Simulation summary

Compound & Symmetry & Theory & E$_{f}$ [eV per atom] \\
\hline
CuGaMg$_{2}$Te$_{4}$ & I$\bar{4}$2m & r2SCAN+rVV10 & -0.63 \\
O$_{5}$Pr$_{2}$Ti & Pnma & r2SCAN meta-GGA & -3.59 \\